Computed values

Pnma Rb2ZnCl4(001) on Pm-3m SrTiO3(110) by r2SCAN+rVV10 => work of separation 0.544 J/m², shortest distance across 2.67 Å, interface dipole -1.17 eV
ZnSe (110)/YScO₃ (001) by r2SCAN+rVV10 => work of separation 1.30 J/m², shortest distance across 1.95 Å, interface dipole 0.883 eV
HfO₂ (010) [Pbca]/LiC (011) by r2SCAN+rVV10 => work of separation 1.56 J/m², shortest distance across 1.78 Å, interface dipole 1.90 eV
PbF₂ (111)/Bi₂Se₃ (0001) by r2SCAN+rVV10 => work of separation 0.355 J/m², shortest distance across 3.36 Å, interface dipole 0.159 eV
Nb₂C (0001)–La (111) interface by r2SCAN+rVV10 => work of separation 2.87 J/m², work of adhesion (at most twice the metal's surface energy) 1.70 J/m², contact angle 0 degrees, spacing 2.76 Å
TiN (100)/SrO (100) by r2SCAN+rVV10 (remark: this method failed a lab check: work of separation) => work of separation 0.752 J/m²
P63/mmc Al5C3N(0001) on C2/c CaGa4O7(20-1) by r2SCAN+rVV10 => work of separation 1.48 J/m², shortest distance across 1.83 Å, interface dipole -0.0667 eV
Fm-3m NaF(100) on P63/mmc LiO(10-10), fit 3 by r2SCAN+rVV10 => work of separation 0.561 J/m², shortest distance across 1.79 Å, interface dipole 0.211 eV
MgF₂ (100)/ZnSnF₆ (011̄2), coincidence cell 2 by r2SCAN+rVV10 => work of separation 0.601 J/m², shortest distance across 1.90 Å, interface dipole -0.835 eV
BaF₂ (111)/RbSmSe₂ (0001) by r2SCAN+rVV10 => work of separation 0.246 J/m², shortest distance across 2.93 Å, interface dipole 0.970 eV
ZrB₂ (0001)/SrPd₅ (0001) by r2SCAN+rVV10 => work of separation 5.11 J/m², shortest distance across 2.63 Å, contact potential -0.344 eV
LiF (100)/YNiBi (100) by r2SCAN+rVV10 => work of separation 0.456 J/m², shortest distance across 2.03 Å, interface dipole -1.26 eV